We ran PBEsol on Ru substituting for Al at the Σ5 (210)[001] symmetric tilt grain boundary in L1_2-Al₃Sc (Γ = 1/1.12 atoms/nm²) (remark: not checked against measurements) and found that its Rice-Wang change in the work of separation per solute atom (negative if embrittling) (solute left where the cleavage finds it) is 2.02 eV.
We ran r2SCAN+rVV10 on a surface Ga atom (bonded to 4 O, and to N of the adsorbate; 1.8 Å below the adsorbate-free surface's top heavy atom) beside the adsorbed product of the step OH* + aniline → NHPh* + H2O on hydroxylated β-Ga2O3(010), with 5.8 terminal OH and 5.8 bridging OH per nm² (coverage 0.73 per nm²) (remark: the product may have lower forms) and found that its shortest bond length Ga-O is 1.90 Å, its longest bond length Ga-O is 2.07 Å and its bond length Ga-N (to the adsorbate) is 1.88 Å.
We ran r2SCAN+rVV10 on the reaction Ga(CH3)3(g) → Ga(CH3)2* + CH3* (dissociative adsorption) at the two atoms of one dimer (bare As and bare As) on GaAs (001) (clean, c(4x4) beta reconstruction) (site: central dimer of a block, cell area: 1.28 nm²) and found that its zero-point correction to the activation barrier (from the adsorbed state) is 0.01 eV, its zero-point correction to the transition-state energy (relative to the separated reactants) is 0.05 eV, its zero-point correction to the adsorption energy before reaction is 0.04 eV and its zero-point correction to the reaction energy (from the separated reactants to the product) is 0.10 eV.
We ran HSE06 on r2SCAN geometries on an O atom (bonded to 1 In, 1 Ga and 1 Zn; 2.89 Å from the defect) at an O vacancy holding two H (charge 0; as two H on metals; the missing O was bonded to 2 Ga and 2 Zn; nearest metals Ga at 1.8 Å, Zn at 2.1 Å, Ga at 2.7 Å, Zn at 2.7 Å and Zn at 3.6 Å) in amorphous InGaZnO4 of low density (5.24 g/cm³) (remark: such values missed their lab check; a learned potential made the glass; includes a lasting rearrangement of the glass) and found that its quadrupole coupling C_Q of ¹⁷O is 3.58 MHz.
When an O atom (bonded to 1 In and 2 Ga; 3.40 Å from the defect) at interstitial H (charge -1; as H on metal; nearest metals In at 1.9 Å, In at 2.0 Å, In at 2.8 Å, In at 3.1 Å and In at 3.4 Å) in a-In–Ga–Zn–O with cation ratio In:Ga:Zn = 2:2:1 is calculated with r2SCAN (remark: not checked against measurements; a learned potential made the glass; usually not the lowest form at this charge; without the cell's charged background, about 0.2 eV higher per unit of positive charge; with the core hole its sign may differ), the initial-state O 1s binding-energy shift (relative to its element's mean in the defect-free film) is -0.39 eV and the initial-state O 1s binding-energy shift (relative to the same atom without the defect) is -0.10 eV.
When a free-standing (100) film of 7 cation layers cut from body-centred tetragonal (P42/mnm) GaN (indexed on a 5.5 × 5.5 × 3.2 Å cell, bare) is calculated with r2SCAN on r2SCAN+rVV10 geometries (remark: not checked against measurements), the surface energy (mean of both faces) is 1.30 J/m2, the energy relative to the bulk wurtzite (P63mc) phase is 314.3 meV per cation, the energy of the crystal that it was cut from relative to the bulk wurtzite (P63mc) phase is 112.8 meV per cation and the magnitude of the difference between its faces' vacuum levels is 0.00 eV.
When gaseous Zn(allyl)2 is calculated with PBE0-D3(BJ), the dipole moment is 1.11 D, the HOMO energy is -6.10 eV, the computed HOMO-LUMO gap is 5.47 eV, the zero-point energy is 364.9 kJ/mol, the standard entropy at 298 K is 408 J/(mol K) and the harmonic wavenumber of the strongest infrared band is 1694 cm-1.
When a tungsten dopant on an aluminum site (W_Al) in zinc-blende AlP in F4̄3m, no. 216 (defect charge +1, spin moment 2 μB, concentration 1·10²⁰ cm⁻³, neglecting scattering by free electrons and holes) is calculated with r2SCAN + T-matrix and Boltzmann transport (remark: this method missed its lab check on dopants that give free carriers; the defect's scattering is probably a little low; leaves out scattering by the defect's spin or reorientation), the mean phonon-defect scattering rate (1 THz) is 1.6 ns⁻¹, the mean phonon-defect scattering rate (1.5 THz) is 14 ns⁻¹, the mean phonon-defect scattering rate (2 THz) is 150 ns⁻¹, the mean phonon-defect scattering rate (3 THz) is 150 ns⁻¹, the mean phonon-defect scattering rate (4 THz) is 86 ns⁻¹ and the mean phonon-defect scattering rate (6 THz) is 80 ns⁻¹.
We ran B2GP-PLYP-D3(BJ)//ωB97X-D3(BJ) on gaseous Ti(NH2)3⁻ (singlet, anion of: triamidotitanium) (remark: a ground state's spin is unsure; more diffuse functions might bind the anion more; the ion is at best metastable) and found that its electronic energy of the triplet relative to the singlet is -0.08 eV.
When a defect pair of an interstitial oxygen atom and an interstitial fluorine atom (Oᵢ–Fᵢ) in 4H-SiC in P6₃mc, no. 186 (4H polytype, charge +1, Cs symmetry, local vibrational mode: the only one, mainly a stretch of C-O) is calculated with r2SCAN, the isotope shift of the harmonic wavenumber (¹⁸O in place of ¹⁶O at the defect's O) is -27.9 cm-1 and the isotope shift of the harmonic wavenumber (¹³C in place of ¹²C at a C 1.39 Å from the defect's O) is -23.2 cm-1.
We ran harmonic transition-state theory on r2SCAN+rVV10//rev-vdW-DF2 on MoI₃_ads → MoI₂_ads + I_ads on silicon-terminated Mo₃Si(110) (remark: the same calculation in rev-vdW-DF2 missed its lab check on barriers) and found that its log10 of the forward rate constant in s⁻¹ (200 °C) is 9.2, its log10 of the forward rate constant in s⁻¹ (300 °C) is 9.7, its log10 of the forward rate constant in s⁻¹ (400 °C) is 10.1 and its log10 of the backward rate constant in s⁻¹ (300 °C, per site at unit coverages) is 10.8.
When atomic fluorine adsorbed on the silicon-terminated (111) surface of CoSi₂ (F coverage 4.0 atoms/nm² (2 per cell), most weakly bound adatom at its most stable site, the rest staying adsorbed) is calculated with rev-vdW-DF2, the height of F above the clean surface's top atoms is 1.61 Å, the distance from F to the nearest Si is 1.63 Å, the distance from F to the nearest other F of the layer is 3.78 Å and the Bader charge of F is -0.83 e.
When an O atom (bonded to 1 In and 3 Zn; 3.09 Å from the defect) at interstitial H (charge -1; as H on metal; nearest metals In at 1.9 Å, Zn at 1.9 Å, Zn at 2.4 Å, In at 2.5 Å and Ga at 3.2 Å) in a-In–Ga–Zn–O with cation ratio In:Ga:Zn = 5:1:6 is calculated with HSE06 on r2SCAN geometries (remark: such values missed their lab check; a learned potential made the glass; usually not the lowest form at this charge; the sign means little, as η is near 1), the quadrupole coupling C_Q of ¹⁷O is -2.11 MHz.
We ran optB88-vdW on rev-vdW-DF2 geometries on an ordered monolayer of the carboxylic acid C12H24O2 (R-COOH → RCOO* + ½ H2, R = undecyl) on pristine W(110) (remark: not checked against measurements; a small difference, which magnifies errors) and found that its reaction energy per added molecule (on going from 4.04 to 4.72 per nm², negative if favourable) is -3.9 eV.
We ran r2SCAN on an O atom (bonded to 2 Ga and 1 Zn; 3.70 Å from the defect) at interstitial H (charge -1; as a hydroxyl; nearest metals Zn at 2.5 Å, In at 2.7 Å, Ga at 2.8 Å, In at 2.8 Å and In at 3.0 Å) in a-In–Ga–Zn–O with cation ratio In:Ga:Zn = 1:3:2 (remark: such values missed their lab check; a learned potential made the glass; metals trap two of the electrons, and in HSE06 such forms are almost never as stable as charge +1; includes a lasting rearrangement of the glass) and found that its quadrupole coupling C_Q of ¹⁷O is 5.32 MHz and its field-gradient asymmetry η is 0.26.
When interstitial Al in amorphous GeO₂ (charge state +3, EF at midgap, averaged over the lowest-energy site of each cell) is calculated with DD-PBE0 on r2SCAN geometries (remark: not checked against measurements; a learned potential made the glass), the solution energy (against a free Al atom) is -6.81 eV.
When the reaction O-SiMe2(NMe2)* + HCOOH → O-SiMe2(O2CH)* + HNMe2 (co-reactant's ligand exchange; following O-H* + SiMe2(NMe2)2 → O-SiMe2(NMe2)* + HNMe2; the grafted Si is bonded to one O of the surface) on silanol-terminated SiO₂(101) in the α-cristobalite structure, αOH = 4.9 OH/nm² (single silanols only) (surface supercell of 1.63 nm²) is calculated with ωB97M-V//r2SCAN+rVV10 with a CCSD(T) cluster correction (remark: not checked against measurements), the adsorption energy before reaction (negative if bound) is -0.28 eV, the reaction energy (from the separated reactants to the separated products) is -0.48 eV, the reaction energy (from the separated reactants to the adsorbed products, before desorption) is -0.78 eV and the desorption energy of the gaseous product is 0.30 eV.
When interstitial H in a TiN(001)/a-ZrO₂/TiN(001) stack (interface #1, 1.8 Å from the electrode's outermost atomic layer, 8.6×10¹³/cm²) is calculated with r2SCAN (remark: one site in one model; not checked against measurements), the formation energy at the electrode's Fermi level (against H2 molecules) is -0.91 eV.
We ran rev-vdW-DF2//r2SCAN+rVV10 on fluorine-modified α-Al₂O₃(0001) (0.7 O/nm² of the bare surface replaced, each by 2 F) (cell area 1.37 nm²) and found that its shift of the vacuum level from the unmodified surface (against the potential deep in the slab) is 0.54 eV.
We ran B2GP-PLYP-D3(BJ)//ωB97X-D3(BJ) on the gas-phase dissociative ionization e⁻ + CoCp(CO)(NH3) → CoCp(CO)⁺ + NH3 + 2 e⁻ (remark: not checked against measurements; a ground state's spin is unsure; spin-contaminated) and found that its thermochemical threshold energy at 0 K is 7.59 eV.
We ran B2GP-PLYP-D3(BJ)//ωB97X-D3(BJ) on the gas-phase ion-pair formation e⁻ + InBr3(OMe2) → InBr2(OMe2)⁺ + Br⁻ + e⁻ (remark: not checked against measurements) and found that its thermochemical threshold energy at 0 K is 6.91 eV.
When the transition state in the aqueous oxidation of the Si-Si bond of SiH3-SiH3 (a cluster model of silicon) by H2O2 with HF (3 further explicit waters, etchant at 1 mol/L, its parts already together, one-step oxidation; at this point: 2 Si-O bonds form, Si-Si breaks, O-O breaks and 4 H transfers) is calculated with ωB97M-V/SMD//B3LYP-D4, the Si-Si Wiberg bond order (bond to the leaving group) is 0.74, the intrinsic atomic orbital charge on the central Si is 0.64 e, the intrinsic atomic orbital charge on the leaving Si is 0.33 e and the Si-O Wiberg bond order (forming bond) is 0.44.
We ran HSE06 on r2SCAN+rVV10 geometries on planar-constrained hexagonal h-ZnO with 50% of the cations replaced by Mg (Zn₂₄Mg₂₄O₄₈ SQS supercell, one configuration, coherent with wurtzite (0001) at +2% biaxial strain) (remark: not checked against measurements) and found that its highest filled level relative to the wurtzite film's (aligned at the anions) is 0.28 eV and its lowest empty level relative to the wurtzite film's (aligned at the anions) is 0.52 eV.
When gaseous RhMe3⁺ (cation of: trimethylrhodium) is calculated with ωB97M-V//ωB97X-D3(BJ), the ground-state spin multiplicity is 2.
When the perovskite phase of SrSnO₃ (epitaxial (001) film, -1% in-plane biaxial strain, P21/m symmetry, axes apc ≤ bpc) is calculated with LDA (remark: the same calculation in r2SCAN+rVV10 missed its lab check; r2SCAN+rVV10 missed a lab check of how strain shifts anatase's soft mode), the soft-mode frequency along a is 160 cm-1, the soft-mode frequency along b is 151 cm-1, the soft-mode frequency along c is 165 cm-1, the soft-mode share of the ionic permittivity along a is 0.17, the soft-mode share of the ionic permittivity along b is 0.29 and the soft-mode share of the ionic permittivity along c is 0.11.
When an O atom (bonded to 3 In; to 3 In and 1 Ga without the defect; 3.45 Å from the defect) at an O vacancy holding one H (charge -1; as H on metal; the missing O was bonded to 4 In; nearest metals In at 2.1 Å, In at 2.3 Å, In at 2.3 Å, In at 2.6 Å and Ga at 3.1 Å) in amorphous InGaO_x (In/Ga = 1/1) is calculated with LAK on r2SCAN geometries (remark: such values missed their lab check; a learned potential made the glass; it may ionize in a larger cell; metals trap two of the electrons, and in HSE06 such forms are almost never as stable as charge +1), the quadrupole coupling C_Q of ¹⁷O is 2.14 MHz.
We ran r2SCAN on defect complex of an oxygen vacancy and an added hydrogen atom near the a-SiO₂/a-InGaZnO₄ heterointerface (0.3 angstroms inside the SiO₂ (amorphous) from interface 1) (remark: one site in one model; a nearby site is lower; a lower state of another sort isn't counted; not checked against measurements) and found that its binding energy (positive if bound) relative to interstitial H 4.1 Å into the amorphous SiO2 (Fermi level at the CBM of amorphous InGaZnO4) is 1.28 eV.
When an O dangling bond (backed by two Al) near the interface of amorphous Al2O3 on monolayer MoS2 (1.2 Å into the amorphous Al2O3 from interface 1) is calculated with HSE06+D3(BJ) (remark: one site in one model; a metastable level; this method missed its lab check), the transition level above valence band of monolayer MoS2 (0/-1) is 0.31 eV, the transition level below conduction band of monolayer MoS2 (0/-1) is 1.81 eV, the transition level above valence band of amorphous Al2O3 (0/-1) is 0.90 eV and the transition level below conduction band of amorphous Al2O3 (0/-1) is 4.54 eV.
When the reaction HMe-amd* → Me-amd* + H* on Ni/Si-terminated NiSi(111) (HMe-amd: N,N'-dimethylacetamidine, Me-amd: N,N'-dimethylacetamidinate) is calculated with harmonic transition-state theory on optB88-vdW//rev-vdW-DF2 (remark: the same calculation in rev-vdW-DF2 missed its lab check on barriers), the log10 of the forward rate constant in s⁻¹ (200 °C) is 7.0, the log10 of the forward rate constant in s⁻¹ (300 °C) is 8.1, the log10 of the forward rate constant in s⁻¹ (400 °C) is 9.0, the log10 of the backward rate constant in s⁻¹ (300 °C, per site at unit coverages) is 3.5 and the log10 of the reaction probability per collision from the gas (300 °C) is 0.0.
When the gas-phase dissociation SiBr2I2 → SiBr2I + I is calculated with CCSD(T)//ωB97X-D3(BJ) (remark: not checked against measurements), the bond dissociation energy at 0 K is 2.86 eV.
When a single Ag adatom on free-standing pristine monolayer 1H-MoS₂ under 4% biaxial tensile strain is calculated with HSE06+rVV10 on r2SCAN+rVV10 geometries (remark: not checked against measurements), the barrier to pass through the sheet from where it lands is 3.12 eV.
When 1/6[112̄](111) slip in InSb in F4̄3m, no. 216 (glide set, biaxially stretched by 2% parallel to the slip plane) is calculated with HSE06 on r2SCAN geometries (remark: not checked against measurements; the cell has little or no gap), the unstable stacking fault energy (relaxed only along the normal) is 857 mJ/m² and the fault energy after the whole slip (relaxed only along the normal) is 37.4 mJ/m².